Within r2SCAN, a (010) slab of SrMgH4 [No. 36] (13.3 Å film) is found to have a valence band maximum below the vacuum level of 5.13 eV.
A free-standing 2D crystal of TlCuS [No. 129] (2 layers) was studied in MVS, where its valence band maximum below the vacuum level equals 3.52 eV.
A (110) slab of SbPS4 [No. 20] (10.9 Å film) was studied in TASK (remark: doubtful: the cells may differ in a second way, such as a distortion that only some of them made, so their differences needn't come from the stated change), where its valence band maximum below the vacuum level equals 6.51 eV.
A (11-20) slab of RbCaCO3F [No. 187] (5.1 Å film) was studied in PBEsol, where its valence band maximum below the vacuum level equals 5.57 eV.
Within LDA, a (101) film of RbIF (about 8 Å thick (on the ordered crystal's own axes)) is found to have a valence band maximum below the vacuum level of 4.42 eV.
Within SOGGA, the (100) surface of Ga2AlNP2 [I-4m2] (7.3 Å film) is found to have a valence band maximum below the vacuum level of 5.06 eV.
A (11-20) slab of WZ AlAs (6.0 Å film) was studied in HSE06@PBE, where its valence band maximum below the vacuum level equals 5.90 eV. In experiments on AlAs (F-43m), the ionisation energy is 6 eV.
Within SOGGA, a (10-10) slab of AlTiSiN [No. 186] (4.9 Å film) (remark: doubtful: a label or description may not fit the structure that was computed) is found to have a valence band maximum below the vacuum level of 3.78 eV.
A (110) slab of TaN [No. 109] (9.2 Å film) was studied in r2SCAN, where its valence band maximum below the vacuum level equals 3.13 eV.
The (100) surface of RbCa2Cl5 [Immm] (10.5 Å film) was studied in r2SCAN, where its valence band maximum below the vacuum level equals 6.57 eV.
Within r2SCAN+rVV10+SOC, a free-standing 2D crystal of Pt5Se9Te [No. 8] (2 layers) (remark: doubtful) is found to have a valence band maximum below the vacuum level of 5.23 eV.
A (010) slab of KCNSe [No. 57] (6.7 Å film) was studied in r2SCAN, where its valence band maximum below the vacuum level equals 5.97 eV.
Within TM, a (010) slab of In2Al3PAs4 [No. 8] (4.1 Å film) is found to have a valence band maximum below the vacuum level of 5.58 eV.
A (100)-oriented slab of CaAl2Te4 (about 12 Å thick (on the ordered crystal's own axes)) was studied in r2SCAN, where its valence band maximum below the vacuum level equals 5.94 eV.
Within HSE03, the (001) surface of MgRuO4 [P2/c] (5.0 Å film) is found to have a valence band maximum below the vacuum level of 6.72 eV.
Within PBEsol, the (010) surface of CsAuSe3 [C2/c] (13.1 Å film) is found to have a valence band maximum below the vacuum level of 5.08 eV.